Computed values

clean (-111)-oriented monoclinic ZrO2 surface, surface Zr atom (bonded to 6 O and H; 1.4 Å below the adsorbate-free surface's top heavy atom; one of 3 alike) beside intact adsorbed Si2H6, 0.75 nm⁻² coverage | PBEsol ΔSCF on r²SCAN+rVV10 geometries (remark: its lab check passed, but had no case like this; its calibration, in a metal, may not carry over; at best metastable, as a reacted form is lower; less sure, as electrons probably drifted into a level that the hole pulls down; less sure for a transition metal in a compound) | Zr 3d5/2 core ionization energy (relative to the vacuum level of the surface with no adsorbate, calibrated using one experimental peak) 186.32 eV